GGA-PBEsol run on C1 Si6 Sn1 (P3m1, No. 156), at p = 10 GPa finished: density of states within about 0.2 eV of the Fermi level = 0.213 states/eV per atom
r²SCAN run on Ag1 Au3 Zn4 (R-3m, No. 166), [0001], [11-20] shear strain component = +2.25% finished: density of states within about 0.2 eV of the Fermi level = 0.228 states/eV per atom, energy relative to the unstrained cell = 0.354 meV/atom, shear stress = 0.373 GPa
DFT-LDA run on S2 Se3 Te1 Ti3 (P3m1, No. 156) finished: density of states within about 0.2 eV of the Fermi level = 0.385 states/eV per atom
GGA-PBEsol run on NiCu2Pt (P4/mmm) finished: density of states within about 0.2 eV of the Fermi level = 1.312 states/eV per atom, mean Fermi velocity = 2.637 10⁵ m/s, shear modulus (Hill average) = 70.08 GPa, Young's modulus (Hill average) = 189.5 GPa, elastic constant C11 = 269.9 GPa, elastic constant C12 = 188.8 GPa
DFT-LDA run on As1 Ge1 P1 Sn1 (R3m, No. 160) finished: density of states within about 0.2 eV of the Fermi level = 0.370 states/eV per atom, mean Fermi velocity = 7.636 10⁵ m/s
MS-PBEl run on Mn1 Mo4 (R-3m, No. 166) (remark: not the ground state) finished: density of states within about 0.2 eV of the Fermi level = 0.868 states/eV per atom, spin polarisation near the Fermi level = 46.52 %, largest spin moment on one atom = 3.086 μB
DFT-LDA run on LaNi2Ga (P63/mmc) finished: density of states within about 0.2 eV of the Fermi level = 0.738 states/eV per atom
PBEsol+SOC run on Heusler ScCu2Ga (Fm-3m) finished: density of states within about 0.2 eV of the Fermi level = 0.343 states/eV per atom, mean Fermi velocity = 6.116 10⁵ m/s
r²SCAN run on C1 Hf3 N3 Nb1 (P4/mmm, No. 123) finished: density of states within about 0.2 eV of the Fermi level = 0.314 states/eV per atom
GGA-PBEsol run on Au2 Ge1 Sn1 Te4 (Fmm2, No. 42) finished: density of states within about 0.2 eV of the Fermi level = 0.226 states/eV per atom
DFT-LDA run on Ir1 Pd1 Si1 (F-43m, No. 216) finished: density of states within about 0.2 eV of the Fermi level = 0.342 states/eV per atom, mean Fermi velocity = 8.698 10⁵ m/s, shear modulus (Hill average) = 87.57 GPa, Young's modulus (Hill average) = 234.7 GPa, elastic constant C11 = 433.1 GPa, elastic constant C12 = 150.1 GPa
AM05 run on S3 Se2 Te1 Ti3 (R3, No. 146) finished: density of states within about 0.2 eV of the Fermi level = 0.335 states/eV per atom
r²SCAN run on TiIrCo2 (P4/mmm), on the lattice of TiIrPt2 (remark: doubtful) finished: density of states within about 0.2 eV of the Fermi level = 0.647 states/eV per atom, mean Fermi velocity = 3.218 10⁵ m/s, spin polarisation near the Fermi level = -72.59 %, largest spin moment on one atom = 1.832 μB, Drude plasma energy (mean over directions) = 3.930 eV, Drude plasma energy (in the basal plane) = 3.653 eV
WC run on C1 Ge1 Si2 (Fmm2, No. 42) finished: density of states within about 0.2 eV of the Fermi level = 0.064 states/eV per atom
HSE12+SOC run on Mg2 N1 Sb1 (R-3m, No. 166), in the unit cell of Mg2BiN finished: density of states within about 0.2 eV of the Fermi level = 0.093 states/eV per atom
r²SCAN run on Bi2 S2 Te1 (I4/mmm, No. 139) finished: density of states within about 0.2 eV of the Fermi level = 0.360 states/eV per atom